First-principles data

Q: What does HSE06 give for a C atom (bonded to 3 Si at 1.79 to 1.80 Å; 0.0 Å from the defect's centre; 0.7 Å into the 4H-SiC from the interface) at a C dangling bond (backed by three Si) (charge -1; 0.7 Å into the 4H-SiC from the interface) in a stack of nitrided SiO2 on 4H-SiC(11-20) (remark: one small model of the interface)?
A: The IAO atomic charge of carbon in the electronic ground state is -1.24 e.